With r2SCAN meta-GGA, we obtain for monoclinic Tl$_2$Ra$_2$O$_5$ [#9] a magnetic moment per atom of 0.00 μB/atom.
Calculations on CuAl [P213] with r2SCAN meta-GGA yield a magnetic moment per atom of 0.00 μB/atom.
Calculations on triclinic CuMn$_5$Ge$_2$O$_{12}$ [#1] with r2SCAN meta-GGA (remark: the magnetic order is undecided) yield a magnetic moment per atom of 0.00 μB/atom.
Calculations on rhombohedral Sr$_2$Mg$_{15}$Al$_2$ [#166] with r2SCAN meta-GGA yield a magnetic moment per atom of 0.00 μB/atom.